Crystal	Space group	System	Theory	Remark	Result
gaseous Ta(NtBu)(NMe2)3	-	name: (tert-butylimido)tris(dimethylamido)tantalum	G0W0@ωB97X-D3(BJ)//ωB97X-D3(BJ)	not checked against measurements	binding energy of occupied level 13 (counted from the highest, with levels of like energy grouped) 14.9 eV; binding energy of occupied level 14 (counted from the highest, with levels of like energy grouped) 15.1 eV; binding energy of occupied level 15 (counted from the highest, with levels of like energy grouped) 15.3 eV; binding energy of occupied level 16 (counted from the highest, with levels of like energy grouped) 16.0 eV; binding energy of occupied level 17 (counted from the highest, with levels of like energy grouped) 17.2 eV; binding energy of occupied level 18 (counted from the highest, with levels of like energy grouped) 19.7 eV
MgF2(110)	-	reaction Mg(OH)2* → Mg vacancy + Mg(OH)2(g) at a top Mg atom (originally bonded to 5 F), periodic surface cell, 1.58 nm² in area	HSE06-D3(BJ)//r2SCAN+rVV10	not checked against measurements	desorption energy of the etch product 6.19 eV
PtSSe/HfS2 heterobilayer (PtSSe on top, ordered S-Pt-Se from the bottom) under interlayer sliding from AbC AbC to AbC BcA stacking	-	anion positions in capital letters, lowest plane first, strained to remove the lattice mismatch	r2SCAN+rVV10	not checked against measurements	lattice constant 3.617 Å; biaxial strain of the HfS2 layer -0.29 %; biaxial strain of the PtSSe (S-Pt-Se from the bottom) layer 0.28 %; magnitude of the electrostatic potential step across a lone PtSSe layer on this lattice 0.737 V; change in the electrostatic potential step (vacuum above minus below) 91.0 mV; switchable 2D polarization (half the magnitude of the change in the vertical dipole per area) 0.403 pC/m
alpha-alumina	R-3c, #167	Ge replacing Al neighboring Ca replacing Al, q = +2, S = 1, approximate C1 symmetry	HSE06 hybrid DFT	-	net spin on all the Al atoms -0.03 electrons; net spin on all the Ca atoms 0.03 electrons; net spin on all the Ge atoms 0.00 electrons; net spin on all the O atoms 2.00 electrons
gaseous MnO2Cl	-	name: chlorodioxomanganese	G0W0@ωB97X-D3(BJ)//ωB97X-D3(BJ)	not checked against measurements; a ground state's spin is unsure	binding energy of occupied level 19 (counted from the highest, with levels of like energy grouped) 16.4 eV; binding energy of occupied level 20 (counted from the highest, with levels of like energy grouped) 25.3 eV; binding energy of occupied level 21 (counted from the highest, with levels of like energy grouped) 29.5 eV; binding energy of occupied level 22 (counted from the highest, with levels of like energy grouped) 30.2 eV
a Ga vacancy near the interface of pseudomorphic Al0.5Ga0.5N on GaN(0001)	-	3.5 Å into the Al0.5Ga0.5N from interface 2, the N face, (000-1), of GaN against Al0.5Ga0.5N, at a site bonded to 4 N, Fermi level at the VBM of GaN, against α-Ga	HSE06 hybrid DFT	one site in one model; a hybrid's energy for a metal is a doubtful reference; not checked against measurements	formation energy (charge 0) 7.83 eV; formation energy (charge -1) 9.06 eV; formation energy (charge -2) 10.72 eV; formation energy (charge -3) 12.74 eV
hafnon (hafnium silicate)	-	Ni replacing Hf, charge 0, spin 1, about C1 symmetry, nucleus: O with 1 Si at 1.62 Å, 1 Ni at 2.12 Å and 1 Hf at 2.17 Å, 2.12 Å from the atom with the most spin	HSE06 hybrid DFT	-	principal ¹⁷O hyperfine value (smallest in size) -18.5 MHz; principal ¹⁷O hyperfine value (middle in size) -18.5 MHz; principal ¹⁷O hyperfine value (largest in size) -28.0 MHz; core-polarization part of the isotropic ¹⁷O hyperfine coupling 1.61 MHz
surface-bound Ni(C2H4)Cl on aluminum-terminated NiAl(100)	-	-	rev-vdW-DF2	-	net Bader charge on the adsorbate -3.09 e; work function change on adsorption (one adsorbate per 1.0 nm²) 0.21 eV; highest harmonic wavenumber of the adsorbate 2957 cm-1
reaction of adsorbed cyclo[C(CHO)CHCHCHCH] with adsorbed O to adsorbed cyclo[C(CO)CHCHCHCH] and OH on Pt(111)	-	-	RPBE//rev-vdW-DF2	-	activation barrier from the separately adsorbed reactants 1.31 eV
monoclinic HfO2	P21/c	Nb on Hf's site, charge 0, spin 1/2, about C1 symmetry, nucleus: Hf with 7 O at 2.05 to 2.25 Å, 3.45 Å from the atom with the most spin	DD-PBE0 on HSE06 geometries	-	net spin on the atom (in its Voronoi cell) 0.004 electrons
anatase (titanium dioxide)	-	Co replacing Ti, net spin moment: 2 μB for charge +1, 1 μB for charge 0	r2SCAN meta-GGA	the same atoms are lower as another defect	mass-weighted displacement ΔQ between the charge states (+1/0) 1.77 amu^½ Å; largest displacement of an atom between the charge states (+1/0) 0.15 Å
4H-silicon carbide	P63mc, #186	B replacing Si neighboring B replacing Si, 4H polytype, charge -1, C1 symmetry, local vibrational mode: the 4th highest of 5, in a phonon gap	r2SCAN meta-GGA	-	share of the mode's kinetic energy (on a C 1.77 Å from the defect's B) 0.38; share of the mode's kinetic energy (on a C 1.75 Å from the defect's B) 0.23; share of the mode's kinetic energy (on the defect's B with the longer distance to its nearest C) 0.17